Calculated properties

* OH-terminated amorphous HfO2 (6.7 OH nm⁻²), reaction O-H* + MoO2Cl2 → O-MoO2Cl* + HCl at a full inhibitor layer of aniline (bound by aniline + OH* → C6H6N* + H2O; 4.2 per nm²), 1.19 nm² cell: rev-vdW-DF2//r²SCAN+rVV10 (remark: not checked against measurements; an unconfirmed saddle; one patch of a glass that a learned potential made) ETS − E(separated reactants) 0.34 eV, ΔE‡ (from the adsorbed state) 0.69 eV, change in transition-state energy on inhibition, inhibited minus uninhibited, most favourable site on each surface 1.14 eV